Simulation summary

With r²SCAN, we obtain for an O atom (neighbours Ga at 1.83 Å (which has 4 O), In at 2.05 Å (5 O), In at 2.23 Å (6 O)) in melt-quenched amorphous InGaZnO4 (quench rate 3 K/ps) (quenched structure 5, no defects) (remark: not checked against measurements; a learned potential made the glass) an initial-state contribution to the O 1s binding energy shift from the average over O atoms in the defect-free film of -0.28 eV.